Computed values

At the r2SCAN level, substitutional C at the O site with added H near the interface between amorphous Al$_{2}$O$_{3}$ and bixbyite In$_{2}$O$_{3}$(001) (2.5 Å from interface 1, on the bixbyite In$_{2}$O$_{3}$ side) (remark: one site in one model; one charge is only metastable; the passivant doesn't stay bonded at the defect; includes a wider rearrangement of the stack; an unsure charge correction; its depth differs with its charge; the same calculation in HSE06 missed its lab check) shows a (+7/+5) charge-transition level measured from the valence-band top of bixbyite In$_{2}$O$_{3}$ of 2.08 eV and a (+7/+3) charge-transition level measured from the valence-band top of bixbyite In$_{2}$O$_{3}$ of 1.68 eV.